Calculated properties

| compound | space group | functional | Ti–neighbour distance averaged over the 3 closest atoms [Å] | V–neighbour distance averaged over the 3 closest atoms [Å] |
|---|---|---|---|---|
| Hf4TiVN4 | Cm | DFT (r2SCAN) | 2.039 | 2.022 |